{"formula": "gaseous [VEt4]2", "xc": "ωB97M(2)//PBE0-D3(BJ)", "remark": "a ground state's spin is unsure; a species has a lower, rearranged form", "E(triplet) − E(singlet) [kJ mol⁻¹]": 0.1}
{"formula": "gaseous [VCl4]2", "xc": "ωB97M(2)//PBE0-D3(BJ)", "remark": "a ground state's spin is unsure", "E(triplet) − E(singlet) [kJ mol⁻¹]": 0.0}
{"formula": "gaseous IrH(CH3O)(acac)", "case": "acac: acetylacetonate", "xc": "r2SCAN-D4//ωB97X-D3(BJ)", "singlet–triplet splitting E(T) − E(S) [kJ mol⁻¹]": 2.9}
{"formula": "gaseous WH2(HCOO)Cp", "xc": "r2SCAN-D4//ωB97X-D3(BJ)", "singlet–triplet splitting E(T) − E(S) [kJ mol⁻¹]": 16.2}
{"formula": "gaseous YI", "xc": "ωB97M-V//PBE0-D3(BJ)", "E(triplet) − E(singlet) [kJ mol⁻¹]": 58.4}
{"formula": "gaseous ScF", "xc": "ωB97M(2)//PBE0-D3(BJ)", "remark": "a ground state's spin is unsure", "E(triplet) − E(singlet) [kJ mol⁻¹]": 13.3}
{"formula": "gaseous HfCl2", "xc": "r2SCAN-D4//PBE0-D3(BJ)", "E(triplet) − E(singlet) [kJ mol⁻¹]": 16.6}
{"formula": "gaseous Mo(N(CH3)2)3Cl", "xc": "ωB97M-V//ωB97X-D3(BJ)", "singlet–triplet splitting E(T) − E(S) [kJ mol⁻¹]": 15.7}
{"formula": "gaseous Ni(dmap)2", "case": "dmap: 1-dimethylamino-2-propoxide", "xc": "PBE0-D3(BJ)", "remark": "a ground state's spin is unsure", "energy of the triplet relative to the singlet [kJ/mol]": 7.4}
{"formula": "gaseous CoCp(CO)(NCMe)", "case": "NCMe: acetonitrile", "xc": "r2SCAN-D4//PBE0-D3(BJ)", "remark": "a ground state's spin is unsure", "E(triplet) − E(singlet) [kJ mol⁻¹]": 46.5}
{"formula": "gaseous Ni(C2H5)Cp", "xc": "r2SCAN-D4//ωB97X-D3(BJ)", "singlet–triplet splitting E(T) − E(S) [kJ mol⁻¹]": 31.5}
{"formula": "gaseous Ru(CH3O)Cl3", "xc": "PBE0-D3(BJ)//ωB97X-D3(BJ)", "remark": "a ground state's spin is unsure", "singlet–triplet splitting E(T) − E(S) [kJ mol⁻¹]": 12.3, "energy of the quintet relative to the singlet [kJ/mol]": 11.4}
{"formula": "gaseous WO2", "xc": "r2SCAN-D4//ωB97X-D3(BJ)", "remark": "spin-contaminated", "singlet–triplet splitting E(T) − E(S) [kJ mol⁻¹]": 6.9}
{"formula": "gaseous YBr", "xc": "ωB97M-V//PBE0-D3(BJ)", "E(triplet) − E(singlet) [kJ mol⁻¹]": 65.8}
{"formula": "gaseous [MoMe5]2", "xc": "ωB97M(2)//PBE0-D3(BJ)", "remark": "a ground state's spin is unsure", "E(triplet) − E(singlet) [kJ mol⁻¹]": 0.0}
{"formula": "gaseous IrH(acac)(NH2)", "case": "acac: acetylacetonate", "xc": "PBE0-D3(BJ)//ωB97X-D3(BJ)", "singlet–triplet splitting E(T) − E(S) [kJ mol⁻¹]": 27.9}